Calculated properties

Calculations on an O atom (bonded to 2 Ga and 1 Zn; 3.04 Å from the defect) (the lower in shift of 2 such) at an O vacancy (charge 0; the missing O was bonded to 1 Ga and 3 Zn; nearest metals Zn at 1.5 Å, Ga at 1.6 Å, Zn at 2.0 Å, Zn at 2.7 Å and Zn at 3.5 Å) in amorphous phase of In-Ga-Zn-O with 1:3:6 cation stoichiometry with DFT-r2SCAN (remark: not checked against measurements; a learned potential made the glass; with the core hole its sign may differ) yield an O 1s BE shift (initial state only) vs. mean O BE of the defect-free film of -0.16 eV and an initial-state O 1s core-level binding energy shift relative to the same atom in the defect-free structure of -0.27 eV.
Calculations on Al on La's site next to N on O's site in hexagonal La2O3 [P-3m1] (charge -1, at a 4-fold site of O, C1 but nearly Cs symmetry, atom: the defect's Al, with 3 O, 1 N and 1 La as neighbours) with DFT-r2SCAN yield an Einstein wavenumber ν̃_E in the stiffest direction with the remaining atoms held fixed of 490 cm⁻¹, an Einstein wavenumber along the intermediate principal axis (all other atoms fixed) of 471 cm⁻¹ and a lowest vibrational wavenumber from the single-atom partial Hessian (all other atoms frozen) of 426 cm⁻¹.
Calculations on an ordered monolayer of the carboxylic acid C8H8O2 (R-COOH → RCOO* + ½ H2, R = benzyl) on unmodified TiN (100) surface (molecular coverage 4.48 nm⁻², 2 per periodic cell) with rev-vdW-DF2 (remark: this kind of calculation missed its lab check) yield a z_max(molecules) − z_max(uncoated surface), excluding H atoms of 7.5 Å.
Calculations on V,N-codoped polar orthorhombic ZrO2 (Pca2₁) with V on 3.12% of cation sites and N on 1.56% of anion sites (stress-free boundary conditions, one quasirandom Zr31VO63N simulation cell, whole-cell polarization switching that swaps polar and spacer layers) with DFT-PBEsol (remark: not checked against measurements) yield a ferroelectric switching barrier of 35.8 meV per formula unit, a ΔE between final and initial polarization states, E_final − E_initial, with dopants kept on their original sites of 7.1 meV per formula unit and a switched charge density along c divided by two (P_s) of 51.1 μC cm⁻².